At the HSE12s level, Ta2NbSi3C6 in P3m1, #156 shows a density of electronic states g(E) within roughly 0.4 eV on either side of the Fermi level of 0.237 states/eV per atom.